compound & space group & case & method & ⁶⁹Ga nuclear quadrupole coupling eQV_zz/h [MHz] & atomic spin population (Voronoi partitioning) [electrons] \\
\hline
β-Ga2O3 & C2/m & F on O's site next to Zn on Ga's site, charge +1, spin 1/2, on the Ga site with 4 O at a mean 1.84 Å and the O site with 3 Ga at a mean 1.91 Å, about C1 symmetry, nucleus: Ga with 4 O at 1.82 to 1.88 Å, 3.28 Å from the atom with the most spin & PBEsol on HSE06 geometries & 20.6 & -0.001 \\
GaN & - & V_N–S_N center, charge +1, spin 1/2, about C1 symmetry, nucleus: Ga with 2 N at 1.95 Å, 1 S at 2.34 Å and 1 Ga at 2.62 Å, 3.16 Å from the atom with the most spin & DD-PBE0 on HSE06 geometries & 37.5 & 0.146 \\